Simulation summary

1. Na3TlSe in I4/mmm, No. 139: r²SCAN+rVV10 calculated band gap 0.00 eV
2. Tl3BO3 in P63/m, No. 176: HSE06 calculated band gap 2.10 eV
3. Ba3Au2F4 in I4/mmm, No. 139: HSE06 calculated band gap 1.84 eV
4. NaCdF3 in R3c: HSE06 calculated band gap 5.59 eV
5. Na4BaAs2 in R-3m, No. 166: HSE06 calculated band gap 1.25 eV
6. AgTiO2F perovskite: optB86b-vdW calculated band gap 1.28 eV
7. Cs2KSbCl6 in Fm-3m: HSE06 calculated band gap 4.20 eV
8. LiNbRhGa in F-43m, No. 216: HSE06 calculated band gap 0.97 eV
9. SrNiO2 in Cmcm, No. 63: HSE06 calculated band gap 3.12 eV
10. RbSnBr3 in Imma, No. 74: HSE06 calculated band gap 1.35 eV
11. Sr3Hf2(CN2)7 in C2221, No. 20: HSE06 calculated band gap 4.21 eV
12. Zn2AuAlSe4 in I-4: r²SCAN calculated band gap 1.06 eV
13. BaHfCl6 in P-31c, No. 163: HSE06 calculated band gap 5.59 eV
14. Li2HgSnTe4 in I-4, No. 82: DD-RSH-CAM with spin-orbit coupling calculated band gap 1.86 eV
15. Tl2IBr in Cmcm: r²SCAN+rVV10 calculated band gap 2.18 eV
16. Pa2Ru3Ga in P63/mmc, No. 194: r²SCAN calculated band gap 0.00 eV
17. NaAgTe in Pnma: HSE06 calculated band gap 1.20 eV
18. Bi2(IO3)3(IO4) in P212121, No. 19: HSE06 calculated band gap 4.46 eV
19. CsAuO in I4/mmm: HSE06 calculated band gap 2.50 eV
20. beta-SnF2 in P212121: DD-r²SCANH with spin-orbit coupling calculated band gap 5.54 eV
21. ThZr(CN2)N2 in Pm: HSE06 calculated band gap 3.50 eV
22. MgF2 in I4/m, No. 87: HSE06 calculated band gap 9.42 eV; vs experimental value: MgF2 (P42/mnm): band gap 12.2 eV
23. CsBr2Cl in Pmc21, No. 26: HSE06 calculated band gap 3.30 eV
24. AgHgGaSe3 in Cc, No. 9: HSE06 calculated band gap 0.97 eV